DFT results

Calculations on N migration by the interstitial mechanism in LaAlO3 (rhombohedral, charge -1) with RPA+ on r²SCAN's orbitals (remark: this method missed its lab check) yield a 3D migration barrier of 1.22 eV.